With ωB97M-V/SMD//B3LYP-D4 with no outer waters, we obtain for aqueous-phase [Ca(C6H5O2)(H2O)5]+ (pentagonal bipyramidal, singlet, ligand bound by 1 phenolic O and 1 phenolic OH, protonated at coordinated phenolic O; ligand, in any protonation state: catecholate) a Wiberg bond order between Ca and the ligand's phenolic O of 0.07, a Wiberg bond order from Ca to the ligand's phenolic OH of 0.05, a lowest Ca–H2O bond order (Wiberg) of 0.05 and a largest Ca–water Wiberg bond order of 0.07.